DFT results

With RPBE//rev-vdW-DF2, we obtain for atomic O adsorbed on Ru(0001) precovered with 1.9 chd per nm² (1.59 nm² cell, chd: 1,3-cyclohexadiene) (remark: the same calculation in rev-vdW-DF2 missed its lab check on clean surfaces; the clean surface's cell may differ in width) a change in adsorption energy from the clean surface (positive if weaker) of -0.02 eV. Calculations on SiCl adsorbed on Mo(110) precovered with 14.3 Si per nm² (1.12 nm² cell) with optB88-vdW//rev-vdW-DF2 (remark: the same calculation in rev-vdW-DF2 missed its lab check on clean surfaces; an adsorbed state may be short-lived) yield a change in adsorption energy from the clean surface (positive if weaker) of 1.32 eV. With RPBE//rev-vdW-DF2, we obtain for H₂(ads) on Ir(111) with an initial EtCp coverage of 2.5 per nm² (supercell area of 1.61 nm²) (remark: the same calculation in rev-vdW-DF2 missed its lab check on clean surfaces; it may split as it lands; the clean surface's cell may differ in width) a change in adsorption energy from the clean surface (positive if weaker) of 0.07 eV. Calculations on RhCp(CO)2 adsorbed on Rh(111) precovered with 5.1 H per nm² (1.57 nm² cell) with RPBE//rev-vdW-DF2 (remark: the same calculation in rev-vdW-DF2 missed its lab check on clean surfaces; it may split as it lands) yield a change in adsorption energy from the clean surface (positive if weaker) of 0.09 eV.